First-principles data

Compound  Symmetry  System  Theory  Formation energy of a neutral S vacancy including the random phase approximation correction [eV]
NaScS2  R-3m  neutral S vacancy  r²SCAN with the RPA's correction  4.98
1T-S2Zr  P-3m1  neutral sulfur-site vacancy  r²SCAN+rVV10 with the RPA's correction  3.64
AlSSi  R-3m  neutral sulfur-site vacancy  r²SCAN with the RPA's correction  4.53